## AlPt6Zr in P4/mmm, No. 123
r2SCAN meta-GGA results
room-temperature resistivity: 26 micro-ohm cm